Computed values

Compound; Symmetry; Case; Theory; Remark; Result
amorphous In-Ga oxide (In:Ga = 2:1); -; -; r²SCAN; a learned potential made the glass; "mean In–O bond length, d(In–O) 2.190 angstrom; mean Ga–O bond length, d(Ga–O) 1.918 angstrom; average coordination number of indium 5.67; average coordination number of gallium 4.59; average coordination number of oxygen 3.54"
H interstitial in amorphous In-Zn-O (In:Zn = 1:3); -; -1 charge state, OH with O bonded to Zn×2 (1.92/2.13 Å), d(H···O) = 2.06 Å to the next O; r²SCAN; "a learned potential made the glass; this method's wavenumbers just missed their lab check"; "O-H stretching vibration wavenumber without anharmonic correction 3666 1/cm; bond length d(O-H) 0.967 angstrom; Bader charge of H 0.57 e"
a-InGaZnO (In:Ga:Zn = 2:1:1); -; "O atom (neighbours Ga at 1.88 Å (which has 3 O), Ga at 2.03 Å (5 O), Zn at 2.18 Å (3 O), In at 2.23 Å (5 O); 2.46 Å from the defect) at an O vacancy holding one H (charge -1; as H on metal; the missing O was bonded to 2 Ga and 1 Zn; nearest metals Ga at 1.7 Å, Ga at 1.9 Å, Zn at 2.4 Å, Ga at 2.6 Å and Ga at 3.7 Å)"; LAK on r2SCAN geometries; "such values missed their lab check; a learned potential made the glass; the structure isn't a minimum in HSE06; metals trap two of the electrons, and in HSE06 such forms are almost never as stable as charge +1"; "¹⁷O quadrupolar coupling constant C_Q -2.68 MHz; EFG asymmetry parameter η 0.85"
AlN (aluminum nitride); -; As incorporated on the Al sublattice (As_Al), charge -1, spin 1/2, about Cs symmetry, nucleus: N with 4 Al at 1.88 to 1.90 Å, 3.33 Å from the atom with the most spin, mean of 2 alike; DD-PBE0 on HSE06 geometries; this charge is never the stable one; "isotropic ¹⁴N hfcc 5.44 MHz; ¹⁴N anisotropic hyperfine constant b (A∥ = a + 2b) 0.85 MHz; C_Q(¹⁴N) 0.13 MHz; integrated spin magnetization in the atom's Voronoi volume 0.023 electrons"
Al (aluminum); Fm-3m; Be on a lattice site (Be_Al); r2SCAN + defect scattering theory; -; specific residual resistivity (dilute limit) 0.174 μΩ cm per at.%
reaction NiCp2* → Ni(cyclo[CCHCHCHCH])(Cp)* + H* on Ni/Si-terminated NiSi(111) precovered with 2.6 Si per nm²; -; slab area 1.54 × 10⁻¹⁴ cm² per cell; rev-vdW-DF2; -; "transition-state C–H bond length for the bond being broken 1.59 angstrom; imaginary frequency of the transition state (magnitude, rigid slab) 921 1/cm; net charge on the adsorbate at the saddle point (Bader partitioning) -0.67 e; zero-point energy contribution to the forward activation barrier -0.21 eV"
wurtzite AlN co-doped with In (4.17% of cation sites) and Lu (4.17% of cation sites); -; cell and ions relaxed to zero stress, single Al44In2Lu2N48 SQS cell; r²SCAN; -; v_L along c at constant D 9.84 km/s
dissociative ionization of gas-phase AlH(NH2) by electron impact to give Al(NH2)⁺ + H + 2e⁻; -; -; PBE0-D3(BJ)//ωB97X-D3(BJ); not checked against measurements; thermodynamic energy threshold E_thr at 0 K 10.14 eV
cubic SiC (3C, F-43m) with 6.25% of the silicon atoms replaced by nitrogen (3.0×10²¹ cm⁻³); -; periodically repeated neutral impurity with 3m point symmetry, at the pure host's r2SCAN lattice constants, SOC not included; r²SCAN; "not checked against measurements; the valence band edge is ill-defined"; "theoretical mean energy of the majority-spin N p level in the gap (above the valence band edge) 1.04 eV; theoretical bottom of the majority-spin N p level in the gap (above the valence band edge) 0.77 eV; theoretical top of the majority-spin N p level in the gap (above the valence band edge) 1.30 eV; occupancy of the majority-spin N p level in the band gap 100 %; share on N of the majority-spin N p level in the gap 36 %"
aqueous-phase reaction between S(O)2(OH)(OOH) and SiH2(SiH3)2 forming H2SO4 and SiH2(SiH3)(OSiH3); -; in pure water, 1 M undissociated molecules, continuum solvation only; ωB97M-V/SMD//B3LYP-D4; checked against only a few measurements; "ΔG at 25 °C -512.2 kJ mol⁻¹; electronic energy change of the reaction -517.1 kJ mol⁻¹"
Si2Cl6 on clean Mo(110); -; coverage 0.89 per nm², reacted: split into 2 × SiCl (on Mo) and 4 × Cl (on Mo), 1 Si-Si and 4 Si-Cl bonds opened; r2SCAN+rVV10; "this method missed its lab check; other products may be lower"; reactive adsorption energy relative to the gas-phase molecule (negative = exothermic) -9.18 eV
Mg + Y system (two neutral atoms in free space); -; putative electronic ground state; scalar-relativistic r2SCAN; -; "splitting between the two lowest-energy electron configurations found (R = 0.9 Å) 0.31 eV; splitting between the two lowest-energy electron configurations found (R = 1 Å) 0.35 eV; splitting between the two lowest-energy electron configurations found (R = 1.1 Å) 0.18 eV; splitting between the two lowest-energy electron configurations found (R = 1.2 Å) 0.52 eV; splitting between the two lowest-energy electron configurations found (R = 1.3 Å) 0.67 eV; splitting between the two lowest-energy electron configurations found (R = 1.4 Å) 0.37 eV"
surface-bound CH3CH(CH3)CH3 on aluminum-terminated Al3Ta(110); -; -; detailed balance with unit sticking on optB88-vdW//rev-vdW-DF2; the same calculation in rev-vdW-DF2 missed its lab check on binding energies; "base-10 logarithm of the desorption rate constant in s⁻¹ at 200 °C 11.1; base-10 logarithm of the desorption rate constant in s⁻¹ at 300 °C 11.7; base-10 logarithm of the desorption rate constant in s⁻¹ at 400 °C 12.1"
N + Ni system (two neutral atoms in free space); -; zero of energy at infinitely separated atoms, lowest electronic state obtained; scalar-relativistic Hartree-Fock; not checked against measurements; "energy relative to the separated atoms at R = 0.9 Å 38.19 eV; energy relative to the separated atoms at R = 1 Å 23.83 eV; energy relative to the separated atoms at R = 1.1 Å 15.22 eV; energy relative to the separated atoms at R = 1.2 Å 10.20 eV; energy relative to the separated atoms at R = 1.3 Å 7.373 eV; energy relative to the separated atoms at R = 1.4 Å 5.070 eV"
amorphous InGaZnO4 (cooled at 270 K/ps); -; "O atom (bonded to 2 In, 1 Ga and 1 Zn; to 1 In, 1 Ga and 1 Zn without the defect; 2.81 Å from the defect) at interstitial H (charge -1; as H on metal; nearest metals In at 1.8 Å, In at 2.8 Å, Zn at 3.1 Å, Ga at 3.1 Å and Zn at 3.3 Å)"; LAK on r2SCAN geometries; "such values missed their lab check; a learned potential made the glass; usually not the lowest form at this charge"; ¹⁷O quadrupolar coupling constant C_Q 2.37 MHz
Y/Ta-codoped ZrO2 in the antipolar Pbca phase, 6.25 cation% Y and 6.25 cation% Ta; -; cell and ions relaxed to zero stress, single Zr28Y2Ta2O64 SQS cell; r2SCAN+rVV10; -; "ECN of Y 6.9; mean bond length at Y sites 2.266 angstrom; ECN of Zr 6.8; mean bond length at Zr sites 2.149 angstrom; ECN of Ta 6.8; mean bond length at Ta sites 2.053 angstrom"
Ta on Hf's site in free-standing monolayer 1T-HfSe2; -; -; rev-vdW-DF2; "depends on the cell's size; such values missed their lab check"; "(-1/-2) thermodynamic transition level above the valence band edge 0.95 eV; (-1/-2) thermodynamic transition level below the conduction band edge -0.38 eV; defect level ε(-1/-2) with respect to the vacuum level -4.75 eV"
the reaction B2* → 2 B* on Si-terminated NiSi2(111); -; -; r2SCAN+rVV10//rev-vdW-DF2; the same calculation in rev-vdW-DF2 missed its lab check; E_TS − E_IS, with the adsorbed reactant as initial state 1.91 eV
substitutional N at the O site in a-InGaZnO with In:Ga:Zn = 2:3:1; -; Q = 0, N coordination: 1 × Ga at 1.91 Å, 2 × In at 2.19, 2.19 Å; r²SCAN; a learned potential made the glass; net Bader charge of that nitrogen atom -1.18 e
TiB2 (titanium diboride); P6/mmm; H_i diffusion, at the top of the highest barrier on the 3D diffusion pathway, 2 B neighboring H; r²SCAN; -; "lower vibrational energy ħω of H perpendicular to the migration path (host atoms fixed) 254 meV; upper local-mode energy ħω_⊥ of hydrogen transverse to the path (frozen host) 273 meV"
Pt (platinum); -; Zr–vacancy pair (V_Pt–Zr_Pt), most stable configuration on the diffusion path; RPBE; "a rival form or path lies close; the same calculation in PBEsol missed its lab check"; V_rel -2.6 Å³
Co2P; Pnma; -; RPBE//rev-vdW-DF2; "not checked against measurements; a lower electronic state may exist"; formation energy from the elements (from solid Co and black phosphorus) -0.5 eV atom⁻¹
Er-substituted wurtzite GaN (8.33% cation-site substitution); -; zero stress, one Ga44Er4N48 SQS supercell, coherent switching path through the planar layered-hexagonal structure; HSE06 on r2SCAN+rVV10 geometries; not checked against measurements; ferroelectric switching barrier 419.8 meV per formula unit
reaction MoF2Cl3(g) → MoFCl3(g) + F(g); -; -; CCSD(T)//ωB97X-D3(BJ); "not checked against measurements; some of this molecule's thresholds have a large triples correction"; 0 K bond dissociation energy 3.53 eV